DFT results

* defect chalcopyrite CdAl2Te4 (I-4): G0W0 with spin-orbit coupling computed band-gap energy 2.7 eV
* rhombohedral Ba$_3$Tm$_4$O$_9$ (R32): DD-r2SCANH (remark: 4f levels left out) computed band-gap energy 5.8 eV
* monoclinic Ba$_7$W$_4$O$_{19}$ (C2/m): hybrid DFT (HSE06) computed band-gap energy 4.3 eV
* tetragonal LiY$_2$TlO (P4/mmm): hybrid DFT (HSE06) computed band-gap energy 0.0 eV
* calcite CaCO3 (R-3c), start: r²SCAN: GW (G0W0@r2SCAN) computed band-gap energy 8.8 eV
* monoclinic SiSe (silicon monoselenide) (P2$_1$/c): hybrid DFT (HSE06) computed band-gap energy 1.0 eV
* Mg2GeSiN4 (Pmn21): an optimally tuned hybrid with spin-orbit coupling computed band-gap energy 4.7 eV
* LiNbO3-type ZnGeO3 (R3c): hybrid DFT (HSE06) computed band-gap energy 3.8 eV
* orthorhombic Ga$_2$Ge$_2$S$_5$ (Pna2$_1$): hybrid DFT (HSE06) computed band-gap energy 2.8 eV
* rhombohedral Ca$_3$Al$_2$O$_6$ (C3A) (R3): hybrid DFT (HSE06) computed band-gap energy 5.2 eV
* LiGdO2 (Pnma): hybrid DFT (HSE06) computed band-gap energy 6.0 eV
* orthorhombic Sc$_2$TeS$_2$ (Immm): hybrid DFT (HSE06) computed band-gap energy 1.6 eV